With Ziman's formula (on r2SCAN's electron-phonon coupling, with PBEsol's spin-orbit correction), we obtain for HfTi2B6 (P6/mmm) (spin-orbit: if heavy) a relative increase in electron-phonon resistivity with temperature at 300 K in r²SCAN (spin-orbit correction included, if any) of 0.539 % per K.
With Ziman's formula (on r2SCAN's electron-phonon coupling, with PBEsol's spin-orbit correction), we obtain for TaTc (Pm-3m) (spin-orbit: if heavy) a relative increase in electron-phonon resistivity with temperature at 300 K in r²SCAN (spin-orbit correction included, if any) of 0.378 % per K.